First-principles data

At the rev-vdW-DF2 level, Al(CH3)2Cl adsorbed on Al/Ni-terminated NiAl(110) precovered with 7.5 Cl per nm² (0.94 nm² cell) (remark: the layer rearranges into a higher form than its reference, and a lower one may exist; an adsorbed state may be short-lived) shows a nearest-neighbour Al_ads–Ni_surf distance of 2.72 angstrom, a nearest-neighbour Cl_ads–Al_surf distance of 2.33 angstrom, an Al–C bond distance in the adsorbate of 1.98 angstrom and an Al–Cl bond distance in the adsorbate of 2.38 angstrom.